r²SCAN predicts that orthorhombic terbium tin germanide (TbSnGe) (Cmcm) has a theoretical density of 8.12 g cm⁻³, a decomposition energy (negative if stable) of -8 meV/atom and a total DOS at the Fermi energy of 0.40 per eV per atom.
r²SCAN predicts that rhombohedral intermetallic Fe$_{8}$Ga(12$\bar{3}$2) (R$\bar{3}$) has a specific surface energy of 2.38 J/m^2.
r2SCAN+rVV10 gives monoclinic K$_{15}$BaO(CN$_{2}$)$_{7}$(OH) (Cm) an incompressibility of 36 GPa.
LAK predicts that trigonal CrFO (P$\bar{3}$) has a computed LAK direct–fundamental gap difference of 0.05 eV.
HSE predicts that NaAlP2 (P212121) has a total magnetic moment per atom of 0.00 μ_B/atom.
r²SCAN predicts that tetragonal intermetallic LiTb$_{4}$Ni (P4/mcc) (remark: 4f moments left out; the magnetic order is undecided) has a total magnetic moment per atom of 0.16 μ_B/atom.
r²SCAN predicts that orthorhombic Ge$_{2}$O$_{6}$Pt(110) (Pbcn) has a specific surface energy of 1.63 J/m^2.
r2SCANh predicts that triclinic AsGe$_{15}$IrO$_{48}$Sn$_{7}$ (P1) has an atomic volume of 13.1 Å^3/atom.
r²SCAN gives orthorhombic intermetallic Ca$_{2}$NiCu$_{2}$ (Immm) a rigidity modulus of 25 GPa and a Young's modulus of 66 GPa.
G0W0@r2SCAN predicts that monoclinic As$_{4}$Hf$_{2}$O$_{13}$ (P2$_{1}$) (gap: G0W0) has a computed minimum direct G0W0 band gap without excitonic effects of 5.71 eV.
r²SCAN gives triclinic intermetallic CaNi$_{35}$Zn$_{44}$ (P$\bar{1}$) a theoretical density of 8.55 g cm⁻³, a decomposition energy (negative if stable) of 37 meV/atom, a cohesive energy of the solid of 3.09 eV per atom and a total DOS at the Fermi energy of 0.31 per eV per atom.
the RPA on the volume (on r2SCAN's orbitals) gives tetragonal SbSc$_{3}$Te (P4/nmm) a volume in the random-phase approximation of 23.81 Å^3/atom.